## FeSn$_2$Ge (space group P3)
r2SCAN results
average volume per atom: 25.7 Å³ per atom

## RbCo$_3$Ru$_4$O$_{12}$ (space group Im$\bar{3}$)
r2SCAN results
elastic shear modulus: 87 GPa
E: 232 GPa

## CoGeS$_3$ (space group P4$_2$/mnm)
r2SCAN results
theoretical energy band gap: 1.07 eV

## YMgAsSe (space group Pmmn)
r²SCAN+rVV10 results
average volume per atom: 22.8 Å³ per atom

## B1 manganese monoxide(100) surface
r2SCAN results
ionization potential (IP): 3.88 eV

## ThB2 (space group P6/mmm)
r2SCAN results
total magnetic moment per atom: 0.00 μB/atom

## Mn$_2$FeP (space group Pmmm)
r2SCAN results
theoretical energy band gap: 0.00 eV

## MgV$_4$O$_5$ (space group C2/m)
r²SCAN+U results
density: 5.16 g/cm3
energy relative to the most stable decomposition products: 14 meV/atom

## MoMn7As6 (space group C2/m)
r²SCAN+rVV10 results
density: 6.72 g/cm3
cohesive energy: 3.88 eV atom⁻¹
N(E$_F$): 0.381 per eV per atom

## CuNi2O4 (space group C2/c)
r²SCAN+U results
bulk modulus B$_0$: 153 GPa

## MnV2O5 (space group C2/c)
HSE06 results
HSE06 mean altermagnetic band splitting: 0.067 eV

## K$_3$BaNb$_2$Mo$_2$O$_{12}$ (space group Fdd2)
PBEsol results
elastic shear modulus: 117 GPa
E: 293 GPa

## Mn$_2$Co$_4$SiAs (space group P2$_1$/m)
r2SCAN results
density: 7.60 g/cm3
energy relative to the most stable decomposition products: 239 meV/atom
cohesive energy: 4.24 eV atom⁻¹
N(E$_F$): 0.58 per eV per atom

## BaMo2O6 (space group C2/m)
r2SCAN results
density: 5.71 g/cm3
energy relative to the most stable decomposition products: 84 meV/atom
cohesive energy: 5.83 eV atom⁻¹
N(E$_F$): 0.24 per eV per atom

## NaCa$_6$Mn$_7$Te$_{14}$ (space group P$\bar{3}$)
r2SCAN results
E$_{form}$: -1.12 eV atom⁻¹

## Fe4Ga2O9 (space group P-3c1)
r2SCAN results
elastic shear modulus: 88 GPa
E: 234 GPa